r2SCAN+rVV10 gives triclinic AgB12H12 (P-1, #2) a valence-band density-of-states effective mass of 9.8 mₑ, a valence band effective density of states Nv at 300 K of 7.6e+20 cm⁻³ and a spacing between the uppermost valence band and the next one of like spin of 0.00 eV.
r2SCAN+rVV10 gives AgCrP2S6 (P2/c) a valence-band density-of-states effective mass of 2.6 mₑ, a valence band effective density of states Nv at 300 K of 1e+20 cm⁻³ and a spacing between the uppermost valence band and the next one of like spin of 0.00 eV.
r2SCAN+rVV10 gives Bi2MoO4(TeO3)2 (C2/c) a valence-band density-of-states effective mass of 2.2 mₑ, a valence band effective density of states Nv at 300 K of 7.9e+19 cm⁻³ and an energy separation ΔE to the next valence band of 0.10 eV.
r2SCAN+rVV10 gives PbVO3Cl (Pnma) a valence-band density-of-states effective mass of 5.9 mₑ, a valence band effective density of states Nv at 300 K of 3.6e+20 cm⁻³ and an energy separation ΔE to the next valence band of 0.00 eV.
r2SCAN+rVV10 gives orthorhombic Cl5PdRa (Immm, #71) a valence-band density-of-states effective mass of 2.0 mₑ, a valence band effective density of states Nv at 300 K of 6.9e+19 cm⁻³ and a spacing between the uppermost valence band and the next one of like spin of 0.95 eV.
r2SCAN+rVV10 gives monoclinic AuITe (P21/c, #14) a valence-band density-of-states effective mass of 4.1 mₑ, a valence band effective density of states Nv at 300 K of 2.1e+20 cm⁻³ and an energy separation ΔE to the next valence band of 0.00 eV.
r2SCAN+rVV10 gives triclinic C14H13NO6Zn (P-1, #2) a valence-band density-of-states effective mass of 6.0 mₑ, a valence band effective density of states Nv at 300 K of 3.7e+20 cm⁻³ and an energy separation ΔE to the next valence band of 0.00 eV.
r2SCAN+rVV10 gives triclinic C10H10CaO8S2 (P-1, #2) a valence-band density-of-states effective mass of 6.7 mₑ, a valence band effective density of states Nv at 300 K of 4.4e+20 cm⁻³ and an energy separation ΔE to the next valence band of 0.08 eV.
r2SCAN+rVV10 gives monoclinic GeI6U (C2/m, #12) a valence-band density-of-states effective mass of 3.2 mₑ, a valence band effective density of states Nv at 300 K of 1.4e+20 cm⁻³ and a spacing between the uppermost valence band and the next one of like spin of 0.06 eV.
r2SCAN+rVV10 gives NpSeBr (Pmmn) a valence-band density-of-states effective mass of 7.2 mₑ, a valence band effective density of states Nv at 300 K of 4.8e+20 cm⁻³ and a spacing between the uppermost valence band and the next one of like spin of 0.27 eV.
r2SCAN+rVV10 predicts that monoclinic C4H10CuN2O4 (C2/m, #12) has a valence-band density-of-states effective mass of 10 mₑ, a valence band effective density of states Nv at 300 K of 8.3e+20 cm⁻³ and a spacing between the uppermost valence band and the next one of like spin of 0.00 eV.
r2SCAN+rVV10 predicts that orthorhombic CmTeI (Pmmn, #59) has a valence-band density-of-states effective mass of 1.7 mₑ, a valence band effective density of states Nv at 300 K of 5.5e+19 cm⁻³ and a spacing between the uppermost valence band and the next one of like spin of 0.00 eV.
r2SCAN+rVV10 gives RbLiSnS2 (C2/m) a valence-band density-of-states effective mass of 3.1 mₑ, a valence band effective density of states Nv at 300 K of 1.4e+20 cm⁻³ and an energy separation ΔE to the next valence band of 0.55 eV.
r2SCAN+rVV10 gives monoclinic SrCl2·2H2O (C2/c, #15) a valence-band density-of-states effective mass of 3.5 mₑ, a valence band effective density of states Nv at 300 K of 1.6e+20 cm⁻³ and an energy separation ΔE to the next valence band of 0.19 eV.
r2SCAN+rVV10 predicts that monoclinic AcBr6Sb (C2/m, #12) has a valence-band density-of-states effective mass of 1.6 mₑ, a valence band effective density of states Nv at 300 K of 4.9e+19 cm⁻³ and an energy separation ΔE to the next valence band of 0.70 eV.
r2SCAN+rVV10 predicts that orthorhombic NpI3 (neptunium(III) iodide) (Cmcm, #63) has a valence-band density-of-states effective mass of 2.8 mₑ, a valence band effective density of states Nv at 300 K of 1.2e+20 cm⁻³ and a spacing between the uppermost valence band and the next one of like spin of 0.01 eV.
r2SCAN+rVV10 predicts that monoclinic C3H10N9NaO5 (Pc, #7) has a valence-band density-of-states effective mass of 9.0 mₑ, a valence band effective density of states Nv at 300 K of 6.8e+20 cm⁻³ and an energy separation ΔE to the next valence band of 0.00 eV.
r2SCAN+U+rVV10 predicts that monoclinic Br6Ca2Mn (C2/m, #12) has a valence-band density-of-states effective mass of 5.7 mₑ, a valence band effective density of states Nv at 300 K of 3.5e+20 cm⁻³ and a spacing between the uppermost valence band and the next one of like spin of 0.02 eV.
r2SCAN+rVV10 predicts that orthorhombic Li2S·5H2O (Cmcm, #63) has a valence-band density-of-states effective mass of 15 mₑ, a valence band effective density of states Nv at 300 K of 1.5e+21 cm⁻³ and an energy separation ΔE to the next valence band of 0.00 eV.
r2SCAN+rVV10 predicts that Y2SnCl8 (C2/m) has a valence-band density-of-states effective mass of 4.6 mₑ, a valence band effective density of states Nv at 300 K of 2.5e+20 cm⁻³ and an energy separation ΔE to the next valence band of 1.17 eV.
r2SCAN+rVV10 predicts that C10H12CdN10O4S2 (P21/c) has a valence-band density-of-states effective mass of 12 mₑ, a valence band effective density of states Nv at 300 K of 1e+21 cm⁻³ and an energy separation ΔE to the next valence band of 0.00 eV.
r2SCAN+rVV10 gives triclinic C10H15CaNO9P2 (P-1, #2) a valence-band density-of-states effective mass of 11 mₑ, a valence band effective density of states Nv at 300 K of 8.8e+20 cm⁻³ and an energy separation ΔE to the next valence band of 0.01 eV.
r2SCAN+rVV10 gives monoclinic Br4EuSr (P2/m, #10) a valence-band density-of-states effective mass of 21 mₑ, a valence band effective density of states Nv at 300 K of 2.5e+21 cm⁻³ and a spacing between the uppermost valence band and the next one of like spin of 0.00 eV.
r2SCAN+rVV10 predicts that monoclinic Cl6NaRe (C2/m, #12) has a valence-band density-of-states effective mass of 8.0 mₑ, a valence band effective density of states Nv at 300 K of 5.6e+20 cm⁻³ and a spacing between the uppermost valence band and the next one of like spin of 0.11 eV.
r2SCAN+rVV10 predicts that Hg2ZnF8 (P-1) has a valence-band density-of-states effective mass of 7.6 mₑ, a valence band effective density of states Nv at 300 K of 5.2e+20 cm⁻³ and a spacing between the uppermost valence band and the next one of like spin of 0.11 eV.
r2SCAN+rVV10 gives AgUCl6 (C2/m) a valence-band density-of-states effective mass of 3.3 mₑ, a valence band effective density of states Nv at 300 K of 1.5e+20 cm⁻³ and a spacing between the uppermost valence band and the next one of like spin of 0.16 eV.
r2SCAN+rVV10 predicts that orthorhombic Ge2Se2SnTe (Cmc21, #36) has a valence-band density-of-states effective mass of 0.61 mₑ, a valence band effective density of states Nv at 300 K of 1.2e+19 cm⁻³ and an energy separation ΔE to the next valence band of 0.00 eV.